With DD-RSH-CAM, we obtain for interstitial N in MgAl2O4 spinel (space group Fd-3m) (remark: a lower state may be missing; this method missed its lab check on levels) a 0–0 transition energy for electron capture starting from charge state +1 of 5.02 eV, an E_rel (e⁻ capture at q = +1) of 2.08 eV, a mean phonon energy E_ph for capture of an electron by the +1 charge state of 122 meV, a lower limit of the Huang-Rhys parameter for electron capture at q = +1 of 17.0, a classical barrier for electron capture by multiphonon emission at a center of charge +1 of 1.04 eV and a PL peak position for radiative electron capture by the +1 charge state of 2.94 eV.